First-principles data

At the r²SCAN level, a Pb-for-Sn substitution (site 3 of 3) in BiSe6Sn5 (#12) (1 in 20) shows an average nearest-neighbor distance at the 6-coordinate dopant site of 3.081 Å.